A free-standing 2D crystal of MoSTe in Cm (3-layer stack) was studied in PBE+D3(BJ), where its cleaving energy equals 0.54 J/m².
a Hf3Sb2S3(10-10) slab in P-62m (18.7 Å slab) was studied in PBEsol, where its electron work function equals 4.41 eV.
ordered In0.5Ga0.5P in Pmn21 was studied in PET-OMAD-S (machine-learned potential), where its V/N equals 22.7 Å^3/atom.
A neutral Sb vacancy (site 6 of 6) in Sb2SeTe2 in P1 (30-atom cell) was studied in PBE+D3(BJ), where its mean radial shift ⟨Δr⟩ of the defect's first neighbours (negative if inward) equals -0.025 Å and its displacement d_max of the most displaced host atom equals 0.223 Å.